{"compound": "MnAg7AuCu2", "space_group": "Cm", "method": "hybrid DFT (HSE06)", "remark": "doubtful: it includes the strain energy of another functional's geometry", "enthalpy of mixing ΔH_mix from the C2/m end members MnAu8Cu2 and MnAg8Cu2 [meV atom⁻¹]": -13.71}